Al3Ru2 (I4/mmm, tetragonal), exchange of a host Al atom with a neighboring Al vacancy, 2.77 Å jump with fractional vector 0, 0, -0.19, from the 2a Al site to the 4e Al site | r2SCAN + a wind-force scattering model (remark: this method missed its lab check; its sign is often wrong in transition metals) | electron-wind coefficient K = Z*_wind ρ for current along the jump (negative for a push along the electron flow) -92 μΩ·cm
Ag (Fm-3m, cubic), Mg solute–vacancy exchange jump into a neighboring Ag site, 2.9 Å jump with fractional vector 0, 0.5, 0.5 | LAK + a wind-force scattering model (remark: the same calculation in r2SCAN missed its lab check) | electron-wind coefficient K = Z*_wind ρ for current along the jump (negative for a push along the electron flow) -104 μΩ·cm
AlHf (Cmcm, orthorhombic), exchange of a host Al atom with a neighboring Al vacancy, 4.27 Å jump with fractional vector 0, 0, 1 | r2SCAN + a wind-force scattering model (remark: this method missed its lab check; another atom leaves its site on the way; its sign is often wrong in transition metals) | electron-wind coefficient K = Z*_wind ρ for current along the jump (negative for a push along the electron flow) -78 μΩ·cm
Al (Fm-3m, cubic), Pd solute–vacancy exchange jump into a neighboring Al site, 2.83 Å jump with fractional vector 0, 0.5, 0.5 | RPBE + a wind-force scattering model (remark: the same calculation in r2SCAN missed its lab check) | electron-wind coefficient K = Z*_wind ρ for current along the jump (negative for a push along the electron flow) -235 μΩ·cm
MoSi2 (I4/mmm, tetragonal), exchange of a host Mo atom with a neighboring Mo vacancy, 3.2 Å jump with fractional vector 0, -1, 0 | RPBE + a wind-force scattering model (remark: the same calculation in r2SCAN missed its lab check; the scattering model may not suit this case; may be far off, as the crystal has few carriers; its sign is often wrong in transition metals) | electron-wind coefficient K = Z*_wind ρ for current along the jump (negative for a push along the electron flow) -2404 μΩ·cm
W (Im-3m, cubic), Co solute–vacancy exchange jump into a neighboring W site, 2.74 Å jump with fractional vector 0.5, 0.5, 0.5 | PBEsol + a wind-force scattering model (remark: the same calculation in r2SCAN missed its lab check; the functionals differ widely; its sign is often wrong in transition metals) | electron-wind coefficient K = Z*_wind ρ for current along the jump (negative for a push along the electron flow) -195 μΩ·cm
Cu (Fm-3m, cubic), Mg solute–vacancy exchange jump into a neighboring Cu site, 2.53 Å jump with fractional vector 0, 0.5, 0.5 | PBEsol + a wind-force scattering model (remark: the same calculation in r2SCAN missed its lab check; the calculated sign isn't robust) | electron-wind coefficient K = Z*_wind ρ for current along the jump (negative for a push along the electron flow) -5 μΩ·cm
AlSc (Pm-3m, cubic), exchange of a host Sc atom with a neighboring Sc vacancy, 3.37 Å jump with fractional vector 1, 0, 0 | RPBE + a wind-force scattering model (remark: the same calculation in r2SCAN missed its lab check; may depend on the cell's size; the crystal distorts easily, so it may depend on the cell; the calculated sign isn't robust; its sign is often wrong in transition metals) | electron-wind coefficient K = Z*_wind ρ for current along the jump (negative for a push along the electron flow) -9 μΩ·cm
AlCu3 (Pmmn, orthorhombic), exchange of a host Al atom with a neighboring Al vacancy, 4.19 Å jump with fractional vector -1, 0, 0, with the a axis shorter than b | LAK + a wind-force scattering model (remark: the same calculation in r2SCAN missed its lab check) | electron-wind coefficient K = Z*_wind ρ for current along the jump (negative for a push along the electron flow) -46 μΩ·cm
Ru2Si (Pnma, orthorhombic), exchange of a host Ru atom with a neighboring Ru vacancy, 2.75 Å jump with fractional vector -0.35, 0, 0.28, from the 4c Ru site whose nearest neighbor is Si at 2.45 Å to the 4c Ru site whose nearest neighbor is Si at 2.44 Å | PBEsol + a wind-force scattering model (remark: the same calculation in r2SCAN missed its lab check; may depend on the cell's size; its sign is often wrong in transition metals) | electron-wind coefficient K = Z*_wind ρ for current along the jump (negative for a push along the electron flow) -43 μΩ·cm
HfSi2 (Cmcm, orthorhombic), exchange of a host Si atom with a neighboring Si vacancy, 3.4 Å jump with fractional vector 0, -0.2, -0.5, from the 4c Si site whose nearest neighbor is Si at 2.58 Å to the 4c Si site whose nearest neighbor is Si at 2.39 Å | RPBE + a wind-force scattering model (remark: the same calculation in r2SCAN missed its lab check; its sign is often wrong in transition metals) | electron-wind coefficient K = Z*_wind ρ for current along the jump (negative for a push along the electron flow) -51 μΩ·cm
CaAl2 (Fd-3m, cubic), exchange of a host Al atom with a neighboring Al vacancy, 2.82 Å jump with fractional vector 0, 0.25, 0.25 | LAK + a wind-force scattering model (remark: the same calculation in r2SCAN missed its lab check) | electron-wind coefficient K = Z*_wind ρ for current along the jump (negative for a push along the electron flow) -354 μΩ·cm
Ru (P6_3/mmc, hexagonal), In solute–vacancy exchange jump into a neighboring Ru site, 2.7 Å jump with fractional vector 1, 1, 0 | RPBE + a wind-force scattering model (remark: the same calculation in r2SCAN missed its lab check; its sign is often wrong in transition metals) | electron-wind coefficient K = Z*_wind ρ for current along the jump (negative for a push along the electron flow) 58 μΩ·cm
Al2Pt (Fm-3m, cubic), exchange of a host Pt atom with a neighboring Pt vacancy, 4.18 Å jump with fractional vector 0, 0.5, 0.5 | r2SCAN + a wind-force scattering model (remark: this method missed its lab check; its sign is often wrong in transition metals; the jump passes through an intermediate minimum) | electron-wind coefficient K = Z*_wind ρ for current along the jump (negative for a push along the electron flow) -338 μΩ·cm
CaAl4 (I4/mmm, tetragonal), exchange of a host Al atom with a neighboring Al vacancy, 2.65 Å jump with fractional vector 0, 0.5, 0.14, from the 4d Al site to the 4e Al site | LAK + a wind-force scattering model (remark: the same calculation in r2SCAN missed its lab check; the scattering model may not suit this case) | electron-wind coefficient K = Z*_wind ρ for current along the jump (negative for a push along the electron flow) -96 μΩ·cm
Mo (Im-3m, cubic), Pt solute–vacancy exchange jump into a neighboring Mo site, 2.73 Å jump with fractional vector 0.5, 0.5, 0.5 | RPBE + a wind-force scattering model (remark: the same calculation in r2SCAN missed its lab check; its sign is often wrong in transition metals) | electron-wind coefficient K = Z*_wind ρ for current along the jump (negative for a push along the electron flow) -174 μΩ·cm
ScAl3 (Pm-3m, cubic), exchange of a host Sc atom with a neighboring Sc vacancy, 4.09 Å jump with fractional vector 1, 0, 0 | r2SCAN + a wind-force scattering model (remark: this method missed its lab check; may depend on the cell's size; another atom leaves its site on the way; its sign is often wrong in transition metals) | electron-wind coefficient K = Z*_wind ρ for current along the jump (negative for a push along the electron flow) -281 μΩ·cm
CaSi (Cmcm, orthorhombic), exchange of a host Ca atom with a neighboring Ca vacancy, 3.9 Å jump with fractional vector 0, 0, -1 | RPBE + a wind-force scattering model (remark: the same calculation in r2SCAN missed its lab check; the calculated sign isn't robust) | electron-wind coefficient K = Z*_wind ρ for current along the jump (negative for a push along the electron flow) -33 μΩ·cm
Nb (Im-3m, cubic), Ge solute–vacancy exchange jump into a neighboring Nb site, 2.86 Å jump with fractional vector 0.5, 0.5, 0.5 | r2SCAN + a wind-force scattering model (remark: this method missed its lab check; its sign is often wrong in transition metals) | electron-wind coefficient K = Z*_wind ρ for current along the jump (negative for a push along the electron flow) 71 μΩ·cm
PtSi (Pnma, orthorhombic), exchange of a host Si atom with a neighboring Si vacancy, 2.86 Å jump with fractional vector -0.36, -0.5, -0.17 | r2SCAN + a wind-force scattering model (remark: this method missed its lab check; the crystal distorts easily, so it may depend on the cell; its sign is often wrong in transition metals) | electron-wind coefficient K = Z*_wind ρ for current along the jump (negative for a push along the electron flow) -71 μΩ·cm
PdSi (Pnma, orthorhombic), exchange of a host Pd atom with a neighboring Pd vacancy, 2.88 Å jump with fractional vector -0.5, 0, 0.12 | RPBE + a wind-force scattering model (remark: the same calculation in r2SCAN missed its lab check; its sign is often wrong in transition metals) | electron-wind coefficient K = Z*_wind ρ for current along the jump (negative for a push along the electron flow) -170 μΩ·cm
Ir (Fm-3m, cubic), W solute–vacancy exchange jump into a neighboring Ir site, 2.72 Å jump with fractional vector 0, 0.5, 0.5 | LAK + a wind-force scattering model (remark: the same calculation in r2SCAN missed its lab check; its sign is often wrong in transition metals) | electron-wind coefficient K = Z*_wind ρ for current along the jump (negative for a push along the electron flow) 164 μΩ·cm
RhSi (Pnma), jump of one host Rh atom into a neighboring Rh vacancy, 3.09 Å jump with fractional vector 0, -1, 0 | RPBE + a wind-force scattering model (remark: the same calculation in r2SCAN missed its lab check; may be far off, as the crystal has few carriers; its sign is often wrong in transition metals) | electron-wind coefficient K = Z*_wind ρ for current along the jump (negative for a push along the electron flow) -120 μΩ·cm
W5Si3 (I4/mcm, tetragonal), exchange of a host W atom with a neighboring W vacancy, 2.73 Å jump with fractional vector -0.2, 0.2, 0, from the 16k W site to an equivalent one | PBEsol + a wind-force scattering model (remark: the same calculation in r2SCAN missed its lab check; the calculated sign isn't robust; its sign is often wrong in transition metals) | electron-wind coefficient K = Z*_wind ρ for current along the jump (negative for a push along the electron flow) -102 μΩ·cm
Ta (Im-3m), jump of one solute Ag atom into a neighboring Ta vacancy, 2.86 Å jump with fractional vector 0.5, 0.5, 0.5 | PBEsol + a wind-force scattering model (remark: the same calculation in r2SCAN missed its lab check; the calculated sign isn't robust; its sign is often wrong in transition metals) | electron-wind coefficient K = Z*_wind ρ for current along the jump (negative for a push along the electron flow) 40 μΩ·cm
Ni2Al3 (P-3m1), jump of one host Ni atom into a neighboring Ni vacancy, 4.01 Å jump with fractional vector 1, 1, 0 | LAK + a wind-force scattering model (remark: the same calculation in r2SCAN missed its lab check; its sign is often wrong in transition metals; the jump passes through an intermediate minimum) | electron-wind coefficient K = Z*_wind ρ for current along the jump (negative for a push along the electron flow) -389 μΩ·cm
NbSi2 (P6_222, hexagonal), exchange of a host Si atom with a neighboring Si vacancy, 2.56 Å jump with fractional vector 0.32, 0.16, 0.33 | LAK + a wind-force scattering model (remark: the same calculation in r2SCAN missed its lab check; its sign is often wrong in transition metals) | electron-wind coefficient K = Z*_wind ρ for current along the jump (negative for a push along the electron flow) -89 μΩ·cm
Rh (Fm-3m, cubic), In solute–vacancy exchange jump into a neighboring Rh site, 2.69 Å jump with fractional vector 0, 0.5, 0.5 | RPBE + a wind-force scattering model (remark: the same calculation in r2SCAN missed its lab check; its sign is often wrong in transition metals) | electron-wind coefficient K = Z*_wind ρ for current along the jump (negative for a push along the electron flow) 47 μΩ·cm
Ni2Si (Pnma, orthorhombic), exchange of a host Si atom with a neighboring Si vacancy, 3.11 Å jump with fractional vector -0.5, 0, 0.27 | PBEsol + a wind-force scattering model (remark: the same calculation in r2SCAN missed its lab check; may depend on the cell's size; its sign is often wrong in transition metals) | electron-wind coefficient K = Z*_wind ρ for current along the jump (negative for a push along the electron flow) 116 μΩ·cm
ZrAl3 (Pm-3m, cubic), exchange of a host Al atom with a neighboring Al vacancy, 2.89 Å jump with fractional vector 0.5, 0.5, 0 | PBEsol + a wind-force scattering model (remark: the same calculation in r2SCAN missed its lab check; its sign is often wrong in transition metals) | electron-wind coefficient K = Z*_wind ρ for current along the jump (negative for a push along the electron flow) -39 μΩ·cm
Au (Fm-3m, cubic), exchange of a host Au atom with a neighboring Au vacancy, 2.92 Å jump with fractional vector 0, 0.5, 0.5 | r2SCAN + a wind-force scattering model (remark: this method missed its lab check) | electron-wind coefficient K = Z*_wind ρ for current along the jump (negative for a push along the electron flow) -75 μΩ·cm
LuAl3 (Pm-3m, cubic), exchange of a host Al atom with a neighboring Al vacancy, 2.94 Å jump with fractional vector 0.5, 0, 0.5 | PBEsol + a wind-force scattering model (remark: the same calculation in r2SCAN missed its lab check; its sign is often wrong in transition metals) | electron-wind coefficient K = Z*_wind ρ for current along the jump (negative for a push along the electron flow) -95 μΩ·cm